DFT results

We ran r²SCAN+rVV10 on a single Zr adatom on monolayer h-BN and found that its shortest adatom–N bond length at the saddle point of the hop with the lowest activation energy is 2.45 angstrom, its Δz from the clean surface's topmost atom, at the saddle point of the hop with the lowest activation energy is 2.45 angstrom, its Bader charge at the saddle point of the lowest-barrier hop is 0.35 e and its absolute value of the Hirshfeld-projected spin moment on the adatom, easiest-hop TS is 3.27 Bohr magnetons.